Computed values

Q: What does PBEsol give for MgRhRuTi in F-43m, #216?
A: The formation enthalpy is -0.51 eV/atom.

Task: estimate the r2SCAN result for cesium hexafluorozirconate in P-3m1, #164 (remark: without LO-TO splitting).
Answer: top zone-centre optical mode 569 cm⁻¹

Task: estimate the MACE-MPA-0+D3(BJ) (machine-learned potential) result for Hf2SnGeO8 in I-4m2.
Answer: atomic volume 12.5 Å³ per atom

Q: What does BEEF-vdW give for B11 AgTi in P4/nmm, #129 (uniaxial strain ∥ [110]: +0.8%) (remark: without LO-TO splitting)?
A: The top zone-centre optical mode is 293 cm⁻¹.